With PBEsol+SOC, we obtain for Zn₂GeSiSb₂As₂ in C2, no. 5 (remark: doubtful: it includes the strain energy of another functional's geometry) an energy relative to the composition-weighted average of Zn₂GeSiAs₄ and Zn₂GeSiSb₄ in their I4̄ forms of 28.89 meV per atom.